compound  space group  theory  wavenumber of the lowest-lying optical phonon at the Brillouin zone centre (negative if imaginary) [cm⁻¹]
InSn₃Se₄  No. 123  PBEsol  34.02